{"formula": "InGaZnO4 (amorphous)", "case": "In atom (bonded to 5 O; to 6 O without the defect; 2.47 Å from the defect) at an O vacancy holding one H (charge -1; as H on metal; the missing O was bonded to 3 In and 1 Zn; nearest metals Zn at 1.6 Å, In at 2.0 Å, In at 2.3 Å, In at 2.5 Å and Ga at 3.6 Å)", "xc": "r2SCAN", "remark": "such values missed their lab check, which had only other elements; a learned potential made the glass; metals trap two of the electrons, and in HSE06 such forms are almost never as stable as charge +1", "quadrupole coupling C_Q of ¹¹⁵In [MHz]": -211, "field-gradient asymmetry η": 0.35}